LDA gives orthorhombic beryllium zinc sulfide BeZnS2(010) (space group #26) (d_slab = 12.5 Å) an ionization potential of 6.19 eV.